Formula & Symmetry & System & Method & Result \\
\hline
potassium lead mercury chloride (K$_{2}$PbHgCl$_{6}$) & R3, No. 146 & - & vdW-DF2 & electron effective mass m* 0.65 m_e \\
InYSi$_{2}$O$_{7}$ & C2, No. 5 & - & GGA-PBEsol & low-frequency dielectric constant 9 \\
Rh$_{2}$BaGeAs & I4mm, No. 107 & +1.5% biaxial strain in the (001) plane & MACE-MPA-0 (machine-learned potential) & cell volume per atom 22 Å³ per atom \\
intermetallic TaNb$_{3}$Mo$_{4}$ & Pmmm, No. 47 & - & r2SCAN meta-GGA & ΔH$_{f}$ -0.1 eV per atom \\
Ti$_{3}$S$_{5}$Se & Cm, No. 8 & on the lattice of Ge3S5Se & rVV10 & lowest zone-centre optic mode frequency (negative when imaginary) 25.59 1/cm \\
scandium indium gallium nitride (ScInGa$_{2}$N$_{4}$) & I$\bar{4}$, No. 82 & - & HSE06 hybrid DFT & theoretical energy band gap 3.1 eV \\
intermetallic NbRuPd & P6$_{3}$/mmc, No. 194 & - & GGA-PBEsol & mass density 11.00 g/cm3; average distance from each atom to its closest neighbor 2.595 angstrom; length of lattice vector a 4.394 angstrom; c-axis length 5.423 angstrom; average distance from the Pd site to its 11 nearest neighbors 2.754 angstrom \\
lead bismuth selenide (Pb$_{3}$Bi$_{2}$Se$_{6}$) & R$\bar{3}$m, No. 166 & - & DFT-LDA & cell volume per atom 27 Å³ per atom \\